Relaxed structures from a DFT study of W on Ga's site in GaP (F-43m)

They can include metastable forms, forms that only their symmetry keeps from distorting, and reference structures, such as a clean host or a free molecule. Many lattices were held, and may come from another functional. Learned potentials proposed many of the starting structures, and made any amorphous part.

A supercell with the defect (107 Ga, 108 P and 1 W atoms, charge +1, net moment 2 μB), relaxed in HSE06:
216
Lattice="0 0 16.3558 0 16.3559 0 -16.3559 0 0" pbc="T T T"
Ga -10.893 0 0
Ga -5.463 0 0
Ga -8.178 2.728 0
Ga -2.747 2.747 0.026
Ga -5.454 5.454 0.003
Ga 0 5.463 0
Ga -13.627 8.178 0
Ga -8.178 8.177 0
Ga -2.728 8.178 0
Ga -10.901 10.901 0.004
Ga 0 10.893 0
Ga -13.607 13.607 0.026
Ga -8.178 13.627 0
W -16.351 16.351 0.005
P -14.993 1.364 1.363
P -9.538 1.363 1.363
P -4.1 1.365 1.364
P -12.265 4.09 1.367
P -6.817 4.091 1.363
P -1.365 4.1 1.364
P -14.992 6.818 1.363
P -9.541 6.815 1.363
P -4.09 6.817 1.363
P -12.265 9.539 1.363
P -6.815 9.541 1.363
P -1.363 9.538 1.363
P -14.991 12.256 1.365
P -9.539 12.265 1.363
P -4.09 12.265 1.367
P -12.256 14.991 1.365
P -6.817 14.992 1.363
P -1.364 14.993 1.363
Ga -8.178 0 2.729
Ga -2.749 0.027 2.749
Ga -10.899 2.725 2.726
Ga -5.461 2.733 2.733
Ga -0.027 2.749 2.748
Ga -13.63 5.457 2.726
Ga -8.179 5.454 2.727
Ga -2.733 5.461 2.733
Ga -10.902 8.177 2.728
Ga -5.454 8.178 2.727
Ga 0 8.178 2.729
Ga -13.623 10.895 2.733
Ga -8.177 10.902 2.728
Ga -2.725 10.899 2.725
Ga -16.33 13.607 2.749
Ga -10.895 13.623 2.733
Ga -5.457 13.63 2.726
Ga -13.607 16.33 2.749
P -12.265 1.366 4.091
P -6.817 1.363 4.091
P -1.364 1.364 4.101
P -14.989 4.09 4.09
P -9.542 4.089 4.089
P -4.091 4.091 4.091
P -12.267 6.814 4.089
P -6.816 6.816 4.089
P -1.363 6.817 4.09
P -14.993 9.539 4.09
P -9.54 9.54 4.089
P -4.089 9.542 4.089
P -12.265 12.265 4.091
P -6.814 12.267 4.089
P -1.367 12.265 4.091
P -14.991 14.991 4.1
P -9.539 14.993 4.09
P -4.09 14.989 4.091
Ga -5.455 0.004 5.455
Ga 0 0 5.463
Ga -13.63 2.725 5.457
Ga -8.179 2.727 5.454
Ga -2.733 2.733 5.461
Ga -10.903 5.453 5.453
Ga -5.454 5.454 5.455
Ga -0.004 5.455 5.455
Ga -13.628 8.177 5.454
Ga -8.178 8.178 5.453
Ga -2.727 8.179 5.454
Ga -16.352 10.901 5.455
Ga -10.902 10.902 5.454
Ga -5.453 10.903 5.453
Ga -13.623 13.623 5.461
Ga -8.177 13.628 5.454
Ga -2.725 13.63 5.457
Ga -10.901 16.352 5.455
P -14.992 1.363 6.818
P -9.541 1.363 6.815
P -4.091 1.363 6.817
P -12.267 4.089 6.814
P -6.816 4.089 6.816
P -1.363 4.091 6.817
P -14.992 6.815 6.815
P -9.541 6.815 6.815
P -4.09 6.816 6.816
P -12.266 9.54 6.816
P -6.815 9.541 6.815
P -1.363 9.541 6.815
P -14.993 12.265 6.817
P -9.54 12.266 6.816
P -4.089 12.267 6.814
P -12.265 14.993 6.817
P -6.815 14.992 6.815
P -1.363 14.992 6.818
Ga -13.627 0 8.178
Ga -8.178 0 8.178
Ga -2.728 0 8.178
Ga -10.902 2.727 8.177
Ga -5.454 2.727 8.179
Ga 0 2.728 8.178
Ga -13.628 5.454 8.177
Ga -8.178 5.453 8.178
Ga -2.727 5.454 8.179
Ga -10.903 8.178 8.178
Ga -5.453 8.178 8.178
Ga 0 8.177 8.178
Ga -13.628 10.902 8.178
Ga -8.178 10.903 8.178
Ga -2.727 10.902 8.177
Ga -10.902 13.628 8.178
Ga -5.454 13.628 8.178
Ga 0 13.627 8.178
P -12.265 1.363 9.539
P -6.814 1.363 9.541
P -1.363 1.364 9.538
P -14.993 4.091 9.539
P -9.54 4.089 9.54
P -4.089 4.089 9.542
P -12.266 6.816 9.54
P -6.815 6.815 9.541
P -1.363 6.814 9.541
P -14.993 9.541 9.541
P -9.541 9.541 9.541
P -4.09 9.54 9.54
P -12.267 12.267 9.542
P -6.816 12.266 9.54
P -1.363 12.265 9.539
P -14.993 14.993 9.539
P -9.541 14.992 9.541
P -4.09 14.993 9.539
Ga -10.901 0.004 10.901
Ga 0 0 10.893
Ga -13.623 2.733 10.895
Ga -8.177 2.727 10.902
Ga -2.726 2.726 10.899
Ga -16.352 5.454 10.902
Ga -10.902 5.454 10.902
Ga -5.453 5.453 10.903
Ga -13.629 8.179 10.902
Ga -8.178 8.178 10.903
Ga -2.727 8.177 10.902
Ga -10.903 10.903 10.903
Ga -5.454 10.902 10.902
Ga -0.004 10.901 10.901
Ga -13.63 13.63 10.899
Ga -8.178 13.629 10.902
Ga -2.733 13.623 10.895
Ga -5.454 16.353 10.902
P -14.992 1.365 12.256
P -9.539 1.363 12.265
P -4.089 1.367 12.267
P -12.265 4.091 12.265
P -6.814 4.089 12.267
P -1.367 4.089 12.266
P -14.993 6.817 12.265
P -9.54 6.816 12.266
P -4.089 6.814 12.267
P -12.267 9.542 12.267
P -6.816 9.54 12.267
P -1.363 9.539 12.265
P -14.989 12.266 12.266
P -9.542 12.267 12.267
P -4.091 12.266 12.265
P -12.266 14.989 12.266
P -6.817 14.993 12.265
P -1.365 14.992 12.256
Ga -13.608 0.027 13.607
Ga -8.178 0 13.628
Ga -16.33 2.747 13.609
Ga -10.895 2.733 13.623
Ga -5.456 2.726 13.63
Ga -13.623 5.461 13.622
Ga -8.177 5.454 13.628
Ga -2.726 5.457 13.63
Ga -10.902 8.179 13.628
Ga -5.454 8.177 13.628
Ga 0 8.178 13.627
Ga -13.63 10.899 13.63
Ga -8.179 10.902 13.629
Ga -2.733 10.896 13.623
Ga -10.899 13.631 13.63
Ga -5.461 13.623 13.623
Ga -0.027 13.608 13.607
Ga -2.747 16.33 13.609
P -12.256 1.364 14.992
P -6.817 1.364 14.992
P -1.357 1.357 14.999
P -14.992 4.1 14.991
P -9.539 4.091 14.993
P -4.089 4.09 14.989
P -12.265 6.817 14.992
P -6.814 6.815 14.993
P -1.363 6.818 14.992
P -14.992 9.538 14.992
P -9.541 9.541 14.993
P -4.091 9.539 14.993
P -12.265 12.265 14.989
P -6.817 12.265 14.993
P -1.364 12.256 14.992
P -14.993 14.993 14.992
P -9.538 14.993 14.993
P -4.1 14.992 14.991
Ga -13.608 2.749 16.329
Ga -2.749 13.607 16.329
Ga -10.901 5.455 16.352
Ga -5.455 10.901 16.352
